HfGe4S6 (No. 161); r²SCAN+rVV10; magnetization M: 0.00 μB/atom
Ba2LaGaSe5 (Ima2); SCAN; magnetization M: 0.00 μB/atom
TaNbRe (No. 107); DFT (PBEsol); magnetization M: 0.00 μB/atom
Cu9Cd3SnAs3S13 (R3); r2SCAN meta-GGA; magnetization M: 0.00 μB/atom
ZnAl (No. 109); r2SCAN meta-GGA; magnetization M: 0.00 μB/atom
rhombohedral K2Sn2O3 (No. 166); r²SCAN+rVV10; magnetization M: 0.00 μB/atom
Ta2CoNi4 (C2/m); r2SCAN meta-GGA; magnetization M: 0.00 μB/atom
Tl2LaSbS4 (No. 5); r²SCAN+rVV10; magnetization M: 0.00 μB/atom